{"compound": "Y3Al2Si2", "space_group": "Immm", "method": "r2SCAN", "elastic constant (C44) [GPa]": 56.1, "elastic constant (C55) [GPa]": 61.9, "elastic constant (C66) [GPa]": 79.9}